DFT results

Within r2SCAN+rVV10, 2H-tantalum disulfide is found to have an average DOS within approximately ±0.4 eV of the Fermi level of 0.616 states/eV per atom.
Within r2SCAN+SOC, neutral In(Sb) (4-fold site) in calcium palladium indium antimonide Ca2Pd4InSb3 in P-4m2, tetragonal (supercell of 30 atoms) is found to have an average DOS within approximately ±0.4 eV of the Fermi level of 0.462 states/eV per atom.
A sheet of MnNb2S6 was studied in MS0, where its average DOS within approximately ±0.4 eV of the Fermi level equals 0.237 states/eV per atom, its near-E_F spin polarization equals -35.93 % and its largest single-site spin moment (m_max) equals 3.030 μ_B.
Within WC, CuAu3Ag2Zn8 intermetallic in Pm, monoclinic is found to have an average DOS within approximately ±0.4 eV of the Fermi level of 0.247 states/eV per atom.
Within BLYP, neutral B(i) in scandium silicide Sc4Si3 in I-43d, cubic (supercell of 28 atoms) is found to have an average DOS within approximately ±0.4 eV of the Fermi level of 0.514 states/eV per atom.
Eu substituting for Ba in Ba2ScRuO6 in Fm-3m (1 in 6) was studied in HSE06 (remark: not the ground state), where its average DOS within approximately ±0.4 eV of the Fermi level equals 0.115 states/eV per atom, its near-E_F spin polarization equals -19.11 %, its net magnetic moment of the simulation cell (spin only) equals 15.6 μ_B and its largest single-site spin moment (m_max) equals 6.768 μ_B.
As substituting for Sn (site 2 of 4) in Si6CSn4Ge in P1 (1 in 12) was studied in OFR2, where its average DOS within approximately ±0.4 eV of the Fermi level equals 0.145 states/eV per atom.
Within PBEsol, neutral Al(Ni) (site 1 of 3) in CoNi3Al2 intermetallic in P4mm, tetragonal (supercell of 24 atoms) is found to have an average DOS within approximately ±0.4 eV of the Fermi level of 0.957 states/eV per atom, a near-E_F spin polarization of -16.99 % and a largest single-site spin moment (m_max) of 0.414 μ_B.
Within r2SCAN+D4, a neutral B interstitial in LaAg6Al6 in C2/m (26-atom cell) is found to have an average DOS within approximately ±0.4 eV of the Fermi level of 0.271 states/eV per atom.
Ti substituting for V (4-fold site) in V3C2 in Cmcm (1 in 18) was studied in PBEsol, where its average DOS within approximately ±0.4 eV of the Fermi level equals 0.485 states/eV per atom.
Cd(Ga) in tantalum zinc gallium carbide Ta4ZnGaC2 in P-6m2, hexagonal (1/4 substitution) was studied in r2SCAN, where its average DOS within approximately ±0.4 eV of the Fermi level equals 0.337 states/eV per atom.
Within HSE06, Cu(Co) (next to 6 Co, 3 Rh and 3 Ru) in Ru5Rh3Co4 intermetallic in P3m1, trigonal (with 25% copper) is found to have an average DOS within approximately ±0.4 eV of the Fermi level of 0.602 states/eV per atom, a near-E_F spin polarization of -0.95 %, a net magnetic moment of the simulation cell (spin only) of 7.875 μ_B and a largest single-site spin moment (m_max) of 2.312 μ_B.
the hafnium zirconium aluminum nitride HfZr2AlN in Cmcm, orthorhombic was studied in PBEsol, where its average DOS within approximately ±0.4 eV of the Fermi level equals 0.579 states/eV per atom, its arithmetic mean of the Voigt and Reuss shear moduli equals 95.31 GPa, its Young's modulus E in the Hill approximation equals 235.8 GPa, its frequency of the highest optical mode at Γ in the computed cell equals 539.2 1/cm, its formation energy referenced to the Cmcm phases of Hf3AlN and Zr3AlN equals 1.299 meV per atom and its Voigt-Reuss-Hill Poisson ratio ν_VRH equals 0.237.
Within HSE06, Zn(Co) in delafossite PtCoO2 (1/7 substitution) is found to have an average DOS within approximately ±0.4 eV of the Fermi level of 0.091 states/eV per atom.
Ca3PtZn8 in R-3m was studied in HSE06, where its average DOS within approximately ±0.4 eV of the Fermi level equals 0.352 states/eV per atom.
Within PBEsol, Fe8Co2Ni5Pt intermetallic in C2/m, monoclinic (two solute atoms far from each other) is found to have an average DOS within approximately ±0.4 eV of the Fermi level of 1.030 states/eV per atom, a near-E_F spin polarization of -21.97 %, a net magnetic moment of the simulation cell (spin only) of 54.01 μ_B and a largest single-site spin moment (m_max) of 2.624 μ_B.
Within HSE06, N substituting for O (next to 1 Ga) in Ca2MnGaO5 in Cm (1 in 20) is found to have an average DOS within approximately ±0.4 eV of the Fermi level of 0.020 states/eV per atom, a near-E_F spin polarization of 100 %, a net magnetic moment of the simulation cell (spin only) of 15 μ_B and a largest single-site spin moment (m_max) of 3.479 μ_B.
Within r2SCAN, the hafnium zirconium oxide Hf3ZrO in Pm-3m, cubic is found to have an average DOS within approximately ±0.4 eV of the Fermi level of 0.680 states/eV per atom.
Sc(Zr) in Mg3ZrCu4 intermetallic in R-3m, rhombohedral (1/4 substitution) was studied in BEEF-vdW, where its average DOS within approximately ±0.4 eV of the Fermi level equals 0.460 states/eV per atom.
Within BEEF-vdW, SrCo2GeP in I4mm, tetragonal is found to have an average DOS within approximately ±0.4 eV of the Fermi level of 0.625 states/eV per atom.
Ta2Pt intermetallic in I4/mcm, tetragonal was studied in mBEEF, where its average DOS within approximately ±0.4 eV of the Fermi level equals 0.688 states/eV per atom.
Neutral Bi(Pd) (site 1 of 4) in Hf2Pd9Bi intermetallic in P4/mmm, tetragonal (supercell of 24 atoms) was studied in TM, where its average DOS within approximately ±0.4 eV of the Fermi level equals 0.326 states/eV per atom.
Within PBEsol, neutral Va(Sc) (site 3 of 5) in Sc12GaAl3 intermetallic in P4/mmm, tetragonal (supercell of 32 atoms) is found to have an average DOS within approximately ±0.4 eV of the Fermi level of 1.260 states/eV per atom.
A neutral Sn vacancy in In5Sn2Bi4 in P2/m (33-atom cell) was studied in vdW-DF3-opt2 (remark: doubtful), where its average DOS within approximately ±0.4 eV of the Fermi level equals 0.494 states/eV per atom.